Computed values

orthorhombic ordered Sn0.25Ge0.25Si0.5O2 in Cmm2, neutral Vac_O (next to 1 Ge and 2 Si), relative to the pure elements, supercell of 24 atoms by MACE-MPA-0 (machine-learned potential) -> defect formation energy 4.56 eV
monoclinic GeSi2 in C2/m, neutral Si_Ge, supercell of 36 atoms, under germanium-rich conditions by MACE-MPA-0 (machine-learned potential) -> defect formation energy -0.01 eV
orthorhombic TiTaAl6 in Cmmm, neutral Vac_Al (site 1 of 3), relative to the pure elements, supercell of 32 atoms by DFT-PBEsol -> defect formation energy 2.37 eV
Li2TaNbS6 in R3, neutral Nb-on-Li antisite (site 2 of 2), 30-atom cell, from the pure elements by optB86b-vdW (remark: doubtful: it includes the strain energy of another functional's geometry) -> defect formation energy 0.30 eV